Simulation summary

[PBE] rhombohedral barium carbonate(11-20) (#160), 10.8-Å-thick slab: E_vac − E_CBM = 1.23 eV
[PW91] indium(III) phosphide(110), 6.2-Å-thick slab: E_vac − E_CBM = 4.62 eV [experiment: electron affinity = 4.38 eV (single crystal, (110) face, photoelectric threshold minus gap)]
[PBE] monoclinic Al5GaSb6(010) (#8), 6.6-Å-thick slab: E_vac − E_CBM = 4.75 eV
[PBEsol] monoclinic AlCu2InO4(010) (#12), 7.6-Å-thick slab: E_vac − E_CBM = 4.31 eV